## zinc-blende BP (space group F-43m), Mo on B's site, charge +1, 2 unpaired electrons, no free-carrier scattering
r²SCAN + T-matrix and Boltzmann transport results
remark: this method missed its lab check on dopants that give free carriers; leaves out scattering by the defect's spin or reorientation
critical defect concentration for a 10% drop in κ_L at room temperature: 1.3e+18 cm⁻³
critical defect concentration for a 50% drop in κ_L at room temperature: 2.4e+19 cm⁻³

## wurtzite aluminium nitride, vacant Al lattice site, defects of charge -3, no scattering by free electrons or holes, mean over crystal directions
PBEsol (partly with r²SCAN force constants) + T-matrix and Boltzmann transport results
remark: the same calculation in r2SCAN missed its lab check on dopants that give free carriers; the defect's scattering is probably a little low; a lower structure may have been missed; this charge state may not be the stable one; rough, as a distortion around the defect is nearly unstable
critical defect concentration for a 10% drop in κ_L at room temperature: 4.2e+18 cm⁻³
critical defect concentration for a 50% drop in κ_L at room temperature: 5.5e+19 cm⁻³

## zinc-blende gallium(III) antimonide (space group No. 216), P_Ga center, electrically neutral
r²SCAN + T-matrix and Boltzmann transport results
remark: this method missed its lab check; rough, as its electronic state depends on the k-points
critical defect concentration for a 10% drop in κ_L at room temperature: 9.1e+17 cm⁻³
critical defect concentration for a 50% drop in κ_L at room temperature: 2.7e+19 cm⁻³

## zinc-blende aluminum monophosphide (space group No. 216), F_P center, charge state 0, optimized geometry with off-center F, similar to an interstitial-vacancy complex
r²SCAN + T-matrix and Boltzmann transport results
remark: this method missed its lab check
critical defect concentration for a 10% drop in κ_L at room temperature: 4.7e+18 cm⁻³
critical defect concentration for a 50% drop in κ_L at room temperature: 5.9e+19 cm⁻³